DD-PBE0 on HSE06 geometries run on hafnon (hafnium orthosilicate), Co dopant on a Hf site, charge -1, spin 2, about C2v symmetry, nucleus: O with 1 Si at 1.63 Å, 1 Co at 2.07 Å and 1 Hf at 2.23 Å, 2.07 Å from the atom with the most spin, mean of 2 alike finished: isotropic part of the ¹⁷O hyperfine tensor = -21.1 MHz, anisotropic ¹⁷O hyperfine coupling constant b (A∥ = a + 2b) = -3.31 MHz, quadrupolar coupling constant χ of oxygen-17 = -4.00 MHz, atomic spin population (Voronoi partitioning) = 0.096 electrons
rev-vdW-DF2 run on CH3CH2OH adsorbed on Ru(0001) precovered with 1.3 hfac per nm², 1.59 nm² cell, hfac: hexafluoroacetylacetonate finished: d(O_ads–Ru_surf), shortest = 2.12 Å, r(C–H) within the adsorbate = 1.10 Å, C–C bond distance in the adsorbate = 1.51 Å, r(C–O) within the adsorbate = 1.45 Å, r(O–H) within the adsorbate = 1.00 Å